An I atom (bonded to H, and to Hf of the surface) of intact adsorbed HI on hydroxylated monoclinic HfO2(-111), with 2.3 terminal OH and 2.3 bridging OH per nm² (coverage 0.76 per nm²) was studied in HSE06 ΔSCF on r2SCAN+rVV10 geometries (remark: its lab check passed, but had no case like this; at best metastable, as a reacted form is lower), where its I 3d5/2 BE (vs. E_vac of the adsorbate-free surface, one-point calibration to experiment) equals 626.36 eV.